{"formula": "Y4MgAuZn2", "sg": "R-3m", "xc": "r²SCAN", "quadrupole coupling size (Au) [MHz]": 179, "highest NQR line (Au) [MHz]": 89.4}
{"formula": "praseodymium iridium boride (PrIr3B2)", "sg": "P6/mmm, #191", "xc": "r²SCAN", "quadrupole coupling size (B) [MHz]": 0.131, "highest NQR line (B) [MHz]": 0.066}
{"formula": "ZrIr4Ga3 intermetallic", "sg": "P4/mmm, #123", "xc": "r²SCAN", "quadrupole coupling size (Ir) [MHz]": 208, "highest NQR line (Ir) [MHz]": 109}
{"formula": "rubidium osmium chloride (Rb2OsCl6)", "sg": "I4/mmm, #139", "xc": "r2SCAN+rVV10", "quadrupole coupling size (Os) [MHz]": 729, "highest NQR line (Os) [MHz]": 364}